Computed values

crystal & symmetry & system & method & result \\
\hline
Cd1 In2 Pt9 & P$\bar{3}$m1, trigonal & - & DFT-PBEsol & density of states within about 0.4 eV of the Fermi level 0.737 states/eV per atom \\
La4 S3 Sn1 & I4/mmm, tetragonal & - & DFT-r2SCAN & density of states within about 0.4 eV of the Fermi level 0.443 states/eV per atom; highest zone-centre vibration of the computed cell 250.9 cm⁻¹ \\
WMoAl10 & P312 & - & DFT-PBEsol & density of states within about 0.4 eV of the Fermi level 0.183 states/eV per atom; shear modulus (Hill average) 103.4 GPa; Young's modulus (Hill average) 245.3 GPa; elastic constant C11 253.3 GPa; elastic constant C12 64.33 GPa; elastic constant C13 61.02 GPa \\
Ca2Mg4PdPt3 & Amm2 & - & DFT-PBEsol & density of states within about 0.4 eV of the Fermi level 0.345 states/eV per atom; shear modulus (Hill average) 25.74 GPa; Young's modulus (Hill average) 69.42 GPa; highest zone-centre vibration of the computed cell 341.4 cm⁻¹; energy of mixing from CaMg2Pt2 and CaMg2Pd2 in the I4/mmm structure -1.078 meV/atom; Poisson's ratio (Hill average) 0.348 \\
Au2 Cu1 Pd6 Zn3 & Cmmm, orthorhombic & - & DFT (LDA) & density of states within about 0.4 eV of the Fermi level 0.307 states/eV per atom \\
Mo3Ta2NbC6 & P-3m1 & - & DFT-PBEsol & density of states within about 0.4 eV of the Fermi level 0.453 states/eV per atom; shear modulus (Hill average) 200.4 GPa; Young's modulus (Hill average) 504.0 GPa; elastic constant C11 594.9 GPa; elastic constant C12 205.2 GPa; elastic constant C13 241.4 GPa \\
Ag1 Au1 La4 Mg6 & Fmm2, orthorhombic & - & HSEsol & density of states within about 0.4 eV of the Fermi level 0.660 states/eV per atom \\
VNi & P2/m & on the lattice of VRh & vdW-DF3-opt1 & density of states within about 0.4 eV of the Fermi level 1.360 states/eV per atom \\